Calculations on Ti5Ge(100) in No. 65 (film 5.8 angstroms in thickness) with r2SCAN yield a WF of 3.89 eV. Calculations on arsenic incorporated on the selenium sublattice (site 1 of 5) in Hf4TaSe10 in No. 164 (on 1 of 40 sublattice sites) with r2SCAN+D3(BJ) yield a lattice parameter a of 3.695 Å, a c lattice constant of 30.99 Å, an average distance from the impurity site to the 3 nearest atoms of 2.643 Å and a relative change in volume per atom of -0.524 %. Calculations on BaTiO3(001) in No. 12 (film 18.1 angstroms in thickness) with HISS+SOC yield a calculated band gap of 5.55 eV. When bulk BaTiO3 (tetragonal, P4mm) is measured, the band gap is 3.2 eV. With PBEsol, we obtain for Li2ZnSiSeSTe2 in No. 1 (remark: doubtful) an electron effective mass of 0.28 m0. Calculations on a neutral germanium antisite on the palladium site in CaCoPdGe2 in No. 119 (25-atom simulation cell) with r2SCAN yield a DOS near EF (about ±0.4 eV) of 0.488 states/eV per atom, an electron spin polarization in an energy window around EF of -13.07 %, a M_tot per cell of 6.081 μ_B and a largest local magnetic moment (spin contribution) of 1.312 μ_B. Calculations on CoPt2(10-10) in No. 189 (film 6.3 angstroms in thickness) with HSE06 (remark: doubtful) yield a WF of 5.16 eV. Calculations on SnLaBiPbO6 in No. 146 with WC (remark: doubtful: it includes the strain energy of another functional's geometry) yield a ΔEf of -1.87 eV atom⁻¹. Calculations on LaPt2SnP in No. 129 with r2SCAN yield a DOS near EF (about ±0.2 eV) of 0.510 states/eV per atom. Calculations on a (100) thin film of Y2Au2Pb (~8 Å thick, outermost Au replaced by Cd) with r2SCAN yield a DOS near EF (about ±0.2 eV) of 0.553 states/eV per atom. Calculations on MgZnSiO4 in No. 74 with SevenNet-0 (machine-learned potential) yield a VRH shear modulus G of 61.35 GPa, a polycrystalline Young's modulus (Hill) of 162.8 GPa, a maximum zone-centre phonon frequency ω_max of the modelled cell of 720.8 1/cm, a polycrystalline Poisson's ratio ν (Hill average) of 0.327, an isotropic aggregate VP of 7.486 km s⁻¹ and a shear sound speed (polycrystalline) of 3.796 km s⁻¹. Calculations on gallium incorporated on the arsenic sublattice in Ti4As3 in No. 220 (on 1 of 12 sublattice sites) with TPSS yield a DOS near EF (about ±0.4 eV) of 0.745 states/eV per atom. Calculations on MnFe2Ni(11-20) in No. 187 (film 4.9 angstroms in thickness) with PBEsol+DMFT (remark: doubtful: the cells may differ in a second way, such as a distortion that only some of them made, so their differences needn't come from the stated change) yield a maximum PM-phase persistent d-shell moment of 3.904 μ_B and a highest instantaneous on-site magnetic moment of the d electrons of 3.994 μ_B. Calculations on Y3Ni2Si2(010) in No. 71 (film 6.1 angstroms in thickness) with optPBE-vdW yield a DOS near EF (about ±0.2 eV) of 1.105 states/eV per atom. Calculations on BaCa3Au2O4Cl2 in Pm with r2SCAN yield a B0 of 57 GPa. Calculations on lutetium incorporated on the barium sublattice (8-fold site) in Ba3SiO5 in No. 140 (on 1 of 12 sublattice sites) with r2SCAN+D3(BJ) (remark: doubtful: it includes the strain energy of another functional's geometry) yield a substitution energy E_sub of 1.47 eV. With PBEsol, we obtain for Cd2HgS2Se in No. 36 a lattice parameter a of 12.59 Å, a cell parameter along the b axis of 7.271 Å, a c lattice constant of 6.850 Å, a ρ_calc of 6.020 g/cm^3, a mean distance to the closest neighbouring atom of 2.549 Å and an average distance d_avg from Hg to the 4 nearest atoms of 2.603 Å.